Computed values

Task: estimate the HSE06 result for Hf3Zr3GeSi2 (P-62m) (+0.5% (11-20) biaxial strain) (remark: doubtful).
Answer: near-Fermi-level density of states (DOS, window half-width ≈ 0.2 eV) 0.358 states/eV per atom

Task: estimate the MACE-MPA-0 (machine-learned potential) result for Ag4Ru5 (I4/mmm).
Answer: compression modulus 152 GPa

Task: estimate the PBEsol result for MgAgCd2Te4 (Ama2).
Answer: average volume per atom 33 A^3/atom

Task: estimate the PET-MAD-S 1.6 (machine-learned potential) result for Nb4Co3Ni3Cu2 (Pm).
Answer: average volume per atom 13 A^3/atom